Computed values

When GeSi4C5 (R3m) is calculated with GFN1-xTB (tight binding), the longitudinal sound speed in the polycrystalline material is 10.23 km/s, the polycrystalline transverse sound velocity is 6.075 km/s and the θ_D from the mean sound velocity is 887.8 K.
When NbNi2Zn (P4/mmm, No. 123) is calculated with PET-OMat-S (machine-learned potential), the G_H is 70.74 GPa, the Young's modulus (Voigt–Reuss–Hill average) is 185.9 GPa, the C11 is 253.7 GPa, the C12 is 119.2 GPa, the C13 is 137.8 GPa and the C33 is 203.9 GPa.